Computed values

tetragonal Cd$_4$HgSeTe$_4$ (I$\bar{4}$) by LDA (remark: doubtful: the gap is so narrow that the bands may be crossed or inverted) -> calculated band gap 0.10 eV
orthorhombic AgSnCrSe$_3$ (Cmcm), (110) slab, 10.8 Å thick film by r²SCAN -> mean distance to the nearest neighbour 2.555 Å, distance between the film's outermost nuclei 10.11 Å, shortest distance between two atoms 2.447 Å
Ca3PBr3 (Pm-3m) by DSH -> calculated widest gap near the Fermi level 3.358 eV, calculated gap between filled and empty levels 3.358 eV
tetragonal SrZn$_4$Si$_3$ (P4/mmm), neutral antisite silicon on the zinc sublattice, 32-atom supercell by r2SCAN+SOC -> density of states within about 0.4 eV of the Fermi level 0.184 states/eV per atom
monoclinic Ca$_2$PbSnO$_6$ (P2$_1$/c) by SevenNet-0+D3(BJ) (machine-learned potential) -> volume 13.2 Å³ per atom
tetragonal Ir$_5$CuAl$_4$ (P4/mmm) by r²SCAN -> formation energy -0.82 eV per atom
tetragonal WCo$_3$Ni$_4$ (I4/mmm) by r²SCAN -> density of states within about 0.4 eV of the Fermi level 0.793 states/eV per atom, spin polarisation near the Fermi level -42.57 %, largest spin moment on one atom 2.078 μB
rhombohedral Mg$_2$GaBiO$_6$ (R3), neutral gallium vacancy defect, 40-atom supercell by rMS-RPBEl -> net spin moment of the cell 3 μB, largest spin moment on one atom 0.605 μB
monoclinic Ag$_3$SnSb (P2$_1$/m) by AM05 -> density of states within about 0.4 eV of the Fermi level 0.375 states/eV per atom
monoclinic Y$_6$PAs$_5$ (C2/m), neutral arsenic vacancy defect (site 3 of 3), 36-atom supercell by HSE -> density of states within about 0.4 eV of the Fermi level 0.137 states/eV per atom
CuSe2Cl (P21/c) by PBEsol+D3 -> calculated smallest direct gap 0.759 eV [experiment: optical gap = 1.6 eV (single crystal, 298 K, spectral reflectance)]
Sr2LaRh4Sb3 (P-4m2) by HSE -> density of states within about 0.4 eV of the Fermi level 0.486 states/eV per atom
rhombohedral CaCu$_2$Si (R$\bar{3}$m) by LDA -> density of states within about 0.2 eV of the Fermi level 0.337 states/eV per atom, mean Fermi velocity 6.880 10⁵ m/s
Ru3Co3Ge2Si4 (Amm2), neutral Ru vacancy (next to 2 Co, 4 Ge, 4 Ru and 4 Si), 36-atom cell by GGA-PBEsol -> density of states within about 0.4 eV of the Fermi level 0.535 states/eV per atom, spin polarisation near the Fermi level 2.65 %, net spin moment of the cell 4.637 μB, largest spin moment on one atom 0.649 μB
monoclinic Ba$_3$LaS$_4$ (P2/c) by r²SCAN -> lattice constant a 7.701 Å, lattice constant b 8.869 Å, lattice constant c 7.641 Å
rhombohedral Ta$_7$Ni$_6$ (R$\bar{3}$m), niobium at the tantalum position (15-fold site), 1 in every 28 substituted by r²SCAN -> substitution energy 0.10 eV